Calculated properties

| Compound | Space group | Functional | Result |
|---|---|---|---|
| monoclinic Zn$_3$Pd$_2$Mg$_2$ | C2/m | r2SCAN meta-GGA | elastic constant (C44) 81.8 GPa; elastic constant (C55) 45.8 GPa; elastic constant (C66) 56.5 GPa; elastic constant (C15) -8.1 GPa; elastic constant (C25) -18.4 GPa; elastic constant (C35) 26.2 GPa |
| cubic NiBiTe | P2$_1$3 | r2SCAN meta-GGA | elastic constant (C11) 150 GPa; elastic constant (C12) 46.5 GPa; elastic constant (C44) 39.2 GPa |
| GdIr2Si2 | P4/nmm | r2SCAN meta-GGA | elastic constant (C11) 283 GPa; elastic constant (C12) 146 GPa; elastic constant (C13) 142 GPa; elastic constant (C33) 294 GPa; elastic constant (C44) 76.3 GPa; elastic constant (C66) 73.7 GPa |
| AlLuO$_3$ perovskite | - | r2SCAN meta-GGA | elastic constant (C11) 364 GPa; elastic constant (C12) 154 GPa; elastic constant (C13) 139 GPa; elastic constant (C22) 357 GPa; elastic constant (C23) 145 GPa; elastic constant (C33) 395 GPa |